Calculated properties

## orthorhombic ordered Sn0.4Ge0.6 (Imma)
r2SCAN meta-GGA results
unit-cell parameter a: 4.262 Å
b lattice parameter: 4.276 Å
lattice parameter c: 30.33 Å
density: 5.471 g/cm3
⟨dNN⟩: 2.572 Å

## rhombohedral Al4In3P3As4 (R3m)
r2SCAN meta-GGA results
unit-cell parameter a: 4.077 Å
lattice parameter c: 70.19 Å
density: 4.165 g/cm3
⟨dNN⟩: 2.460 Å

## monoclinic RhCoTa (C2/m), -0.5% biaxial strain in the (001) plane
r2SCAN meta-GGA results
unit-cell parameter a: 8.178 Å
b lattice parameter: 3.844 Å
lattice parameter c: 5.360 Å
density: 13.88 g/cm3
⟨dNN⟩: 2.566 Å
shortest bond length from Rh to its first coordination sphere: 2.625 Å

## trigonal SnHfS2Te2 (P3m1), +2% uniaxial strain along [11-20]
r2SCAN+D3(BJ) results
unit-cell parameter a: 3.837 Å
lattice parameter c: 12.85 Å
density: 6.171 g/cm3
⟨dNN⟩: 2.679 Å
shortest bond length from S to its first coordination sphere: 2.545 Å
longest S–X distance (X = first-shell neighbor): 2.655 Å

## orthorhombic Ga3PdMg2 (Pmm2)
r2SCAN meta-GGA results
unit-cell parameter a: 3.150 Å
b lattice parameter: 4.375 Å
lattice parameter c: 7.555 Å
density: 5.810 g/cm3
⟨dNN⟩: 2.624 Å

## orthorhombic ZnNiPdCa2 (Imm2), +3% biaxial strain in the (001) plane
r2SCAN meta-GGA results
unit-cell parameter a: 4.308 Å
b lattice parameter: 9.003 Å
lattice parameter c: 5.357 Å
density: 4.966 g/cm3
⟨dNN⟩: 2.723 Å
shortest bond length from Pd to its first coordination sphere: 2.620 Å

## tetragonal Mg3BN3 (P4/mmm), +3% biaxial strain in the (001) plane
HSE06 hybrid DFT results
unit-cell parameter a: 3.173 Å
lattice parameter c: 7.770 Å
density: 2.670 g/cm3
⟨dNN⟩: 1.749 Å
shortest bond length from B to its first coordination sphere: 1.340 Å
longest B–X distance (X = first-shell neighbor): 1.340 Å
experimental value: Mg3BN3 (hexagonal, Mg3BN3(I), low-pressure phase, P63/mmc): density = 2.39 g/cm³

## tetragonal ZnMg5O6 (P4/mmm), +1% biaxial strain in the (001) plane
r2SCAN meta-GGA results
unit-cell parameter a: 3.007 Å
lattice parameter c: 12.54 Å
density: 4.141 g/cm3
⟨dNN⟩: 2.085 Å
shortest bond length from Zn to its first coordination sphere: 2.120 Å
longest Zn–X distance (X = first-shell neighbor): 2.127 Å